Compound, Symmetry, Case, Functional, Remark, Result
rock-salt CaO, Fm-3m, "Br substituting for O, 1 in 16", DD-PBE0, doubtful, net spin moment of the cell 0.250 μB; largest spin moment on one atom 0.011 μB
GeBi2Te4, "R-3m, rhombohedral", "Pt_Ge center, 1 in every 4 substituted", PBEsol+SOC, -, net spin moment of the cell 0.022 μB; largest spin moment on one atom 0.000 μB
Rb3MnH5, I4/mcm, "neutral Mn vacancy, 36-atom cell", optB88-vdW, not the ground state, net spin moment of the cell 13 μB; largest spin moment on one atom 4.159 μB
SnGe6STe6, "Cm, monoclinic", "neutral V_Te center (site 5 of 6), periodic cell with 42 atoms", optPBE-vdW, -, net spin moment of the cell 0.000 μB; largest spin moment on one atom 0.000 μB
wolframite InTaO4, P2/c, "Re substituting for Ta, 1 in 4", TPSS, -, net spin moment of the cell 2 μB; largest spin moment on one atom 1.486 μB
KBiO2, C2/c, "Pb substituting for Bi, 1 in 8", vdW-DF-cx, -, net spin moment of the cell 1 μB; largest spin moment on one atom 0.220 μB
WMo3S4Te4, "P-6m2, hexagonal", "Bi_S center (next to 3 Mo), 1 in every 16 substituted", LDA, doubtful, net spin moment of the cell 0.145 μB; largest spin moment on one atom 0.027 μB
FeCl3, P1, "S substituting for Cl (site 3 of 6), 1 in 24", r2SCAN+D3(BJ), -, net spin moment of the cell 1 μB; largest spin moment on one atom 3.796 μB
MgSc6SnN8, P-42m, "neutral N vacancy (next to 1 Mg and 3 Sc), 32-atom cell", r2SCAN, -, net spin moment of the cell 1 μB; largest spin moment on one atom 0.062 μB
CdPbO3, R-3, "N substituting for O, 1 in 18", PBEsol, -, net spin moment of the cell 1.04 μB
Ca3Sb2S4Te2, R-3m, "P substituting for S (next to 3 Ca and 3 Sb), 1 in 16", rVV10, -, net spin moment of the cell 0.913 μB; largest spin moment on one atom 0.178 μB
In7As2Sb5, P1, "neutral Sb interstitial, 42-atom cell", HSE12s, doubtful, net spin moment of the cell 1 μB